According to HSE06 (partly with r2SCAN force constants) + T-matrix and Boltzmann transport, substitutional Mo on the Si site (MoSi) in 4H-SiC (#186) (1×10²⁰ cm⁻³ neutral defects on silicon k sites in 4H, 2 unpaired spins each, relaxation time approximation at 300 K) (remark: the same calculation in r2SCAN missed its lab check; leaves out scattering by the defect's spin or reorientation; from a small supercell, whose images affect the defect strongly) has a frequency at which the cumulative κL reaches 50% of its total of 2.6 THz and a phonon mean free path (MFP) at which cumulative κ reaches 50% of the total of 890 nm.